DFT results

At the HSE03 level, cubic Mg₃ZnS₄ (space group P4̄3m) shows a reflectance at 589 nm of 12.80 %, a refractive index at 589 nm of 2.114, an extinction coefficient at 589 nm of 0.000, a refractive index at 193 nm of 2.905 and an extinction coefficient at 193 nm of 1.037.

According to r²SCAN+D3(BJ), trigonal BaGaSnH (space group P3m1) (remark: doubtful: it includes the strain energy of another functional's geometry) has a formation energy of -0.6 eV/atom.